DFT results

Task: estimate the r²SCAN+rVV10//rev-vdW-DF2 result for NbSi2(s) formation via NbF5(g) + 13/2 SiH2I2(g) → NbSi2(s) + 5/4 SiF4(g) + 13/4 SiI4(g) + 13/2 H2(g) (remark: this method missed its lab check, putting depositions too far uphill).
Answer: ΔEel for the reaction -3.80 eV, Gibbs free energy change at 200 °C for gaseous reactants and products each at 1 bar -4.92 eV, Gibbs free energy change at 300 °C for gaseous reactants and products each at 1 bar -5.12 eV and Gibbs free energy change at 400 °C for gaseous reactants and products each at 1 bar -5.33 eV

Task: estimate the optB88-vdW//rev-vdW-DF2 result for the reaction Ru(acac)2(CO)2(g) + 19/2 O2(g) → Ru(s) + 6 CO2(g) + 6 CO(g) + 7 H2O(g) (acac: acetylacetonate) (remark: this method missed its lab check, putting depositions too far uphill).
Answer: ΔEel for the reaction -32.08 eV, Gibbs free energy change at 200 °C for gaseous reactants and products each at 1 bar -38.32 eV, Gibbs free energy change at 300 °C for gaseous reactants and products each at 1 bar -39.56 eV and Gibbs free energy change at 400 °C for gaseous reactants and products each at 1 bar -40.80 eV

Task: estimate the RPBE//rev-vdW-DF2 result for the reaction IrF6(g) + 3/2 CH3OH(g) → Ir(s) + 3/2 CO(g) + 6 HF(g) (remark: this method missed its lab check, putting depositions too far uphill).
Answer: ΔEel for the reaction -3.82 eV, Gibbs free energy change at 200 °C for gaseous reactants and products each at 1 bar -7.46 eV, Gibbs free energy change at 300 °C for gaseous reactants and products each at 1 bar -8.16 eV and Gibbs free energy change at 400 °C for gaseous reactants and products each at 1 bar -8.85 eV

Q: What does rev-vdW-DF2 give for the reaction MoCl5(g) + 5/2 HCHO(g) → Mo(s) + 5/2 CO(g) + 5 HCl(g) (remark: this method missed its lab check, putting depositions too far uphill)?
A: The ΔEel for the reaction is 1.70 eV, the Gibbs free energy change at 200 °C for gaseous reactants and products each at 1 bar is -1.22 eV, the Gibbs free energy change at 300 °C for gaseous reactants and products each at 1 bar is -1.74 eV and the Gibbs free energy change at 400 °C for gaseous reactants and products each at 1 bar is -2.26 eV.

Task: estimate the rev-vdW-DF2 result for the reaction Rh(acac)(CO)2(g) + 1/2 SiH4(g) → Rh(s) + 1/2 SiH3OC(CH3)(CHC(CH3)(O))(g) + 2 CHCOH(g) + 1/2 CO2(g) (acac: acetylacetonate) (remark: this method missed its lab check, putting depositions too far uphill).
Answer: ΔEel for the reaction 4.83 eV, Gibbs free energy change at 200 °C for gaseous reactants and products each at 1 bar 3.51 eV, Gibbs free energy change at 300 °C for gaseous reactants and products each at 1 bar 3.25 eV and Gibbs free energy change at 400 °C for gaseous reactants and products each at 1 bar 2.99 eV

Task: estimate the optB88-vdW//rev-vdW-DF2 result for the reaction 6 AlH3(N(CH3)3)(g) + 1/2 [ScBr3]2(g) → Al3Sc(s) + 3 AlBr(g) + 6 N(CH3)3(g) + 9 H2(g) (remark: this method missed its lab check, putting depositions too far uphill).
Answer: ΔEel for the reaction 5.57 eV, Gibbs free energy change at 200 °C for gaseous reactants and products each at 1 bar -1.75 eV, Gibbs free energy change at 300 °C for gaseous reactants and products each at 1 bar -3.16 eV and Gibbs free energy change at 400 °C for gaseous reactants and products each at 1 bar -4.59 eV

Q: What does optB88-vdW//rev-vdW-DF2 give for the reaction 5 Mo((CH3)3CN)2(N(CH3)2)2(g) + 3 SiCl4(g) → Mo5Si3(s) + 10 CH3C(CH2)CH3(g) + 10 CH3NCH2(g) + 4 H2(g) + 5 N2(g) + 12 HCl(g) (remark: this method missed its lab check, putting depositions too far uphill)?
A: The ΔEel for the reaction is 27.06 eV, the Gibbs free energy change at 200 °C for gaseous reactants and products each at 1 bar is -0.29 eV, the Gibbs free energy change at 300 °C for gaseous reactants and products each at 1 bar is -5.21 eV and the Gibbs free energy change at 400 °C for gaseous reactants and products each at 1 bar is -10.13 eV.

Task: estimate the optB88-vdW//rev-vdW-DF2 result for the reaction 4 Al3Ti(s) + TiCpCl3(g) → 5 TiC(s) + 11 Al(s) + 1/2 [AlCl3]2(g) + 5/2 H2(g) (remark: this method missed its lab check, putting depositions too far uphill).
Answer: ΔEel for the reaction -2.92 eV, Gibbs free energy change at 200 °C for gaseous reactants and products each at 1 bar -4.77 eV, Gibbs free energy change at 300 °C for gaseous reactants and products each at 1 bar -5.02 eV and Gibbs free energy change at 400 °C for gaseous reactants and products each at 1 bar -5.27 eV

Task: estimate the rev-vdW-DF2 result for the reaction Mo(s) + MoOCl3(g) → 3/2 MoCl2(s) + 1/2 MoO2(s) (remark: this method missed its lab check, putting depositions too far uphill).
Answer: ΔEel for the reaction -2.56 eV, Gibbs free energy change at 200 °C for gaseous reactants and products each at 1 bar -1.25 eV, Gibbs free energy change at 300 °C for gaseous reactants and products each at 1 bar -0.99 eV and Gibbs free energy change at 400 °C for gaseous reactants and products each at 1 bar -0.74 eV

Task: estimate the RPBE//rev-vdW-DF2 result for the reaction 1/2 [RhCl(CO)2]2(g) + 2 AlI3(g) → RhAl(s) + AlClI2(g) + 2 CO(g) + 2 I2(g) (remark: this method missed its lab check, putting depositions too far uphill).
Answer: ΔEel for the reaction 2.30 eV, Gibbs free energy change at 200 °C for gaseous reactants and products each at 1 bar 0.64 eV, Gibbs free energy change at 300 °C for gaseous reactants and products each at 1 bar 0.32 eV and Gibbs free energy change at 400 °C for gaseous reactants and products each at 1 bar 0.01 eV